SCAN run on SrNiRuGe2 (I-4m2) finished: DOS within ~0.2 eV of EF = 0.321 states/eV per atom
AM05 run on ScPtAu2 (P4/mmm), on the lattice of ScPtPd2 finished: DOS within ~0.2 eV of EF = 0.807 states/eV per atom, mean carrier speed at the Fermi energy = 2.949 10⁵ m/s
LAK run on Ti2Zr2O (P4/mmm), +0.8% biaxial strain in the (110) plane finished: DOS within ~0.2 eV of EF = 0.909 states/eV per atom, elastic strain energy = 1.577 meV atom⁻¹, average in-plane stress (tensile positive) = 2.081 GPa
PBEsol run on PtCu5 (P2/m) finished: DOS within ~0.2 eV of EF = 0.323 states/eV per atom, G_Hill = 64.41 GPa, modulus of elasticity (Hill average) = 173.3 GPa, Poisson's ratio (Hill) = 0.345, vL (polycrystal) = 4.819 km/s, aggregate shear-wave velocity VS = 2.341 km/s